CaB$_5$O$_8$(OH)·H$_2$O (P2$_1$/c, No. 14), F$_{\mathrm{O}}$ center, Wyckoff position 4e (0.21, 0.07, 0.07), at the chemical potential limit most favorable to the defect; r2SCAN+rVV10 with HSE06 band edges; defect formation energy at mid-gap 2.03 eV
α-La$_2$WO$_6$, O$_{\mathrm{i}}$ center, at the allowed chemical potentials that minimize its formation energy; r2SCAN with HSE06 band edges (remark: further charges may be stable); defect formation energy at mid-gap 1.43 eV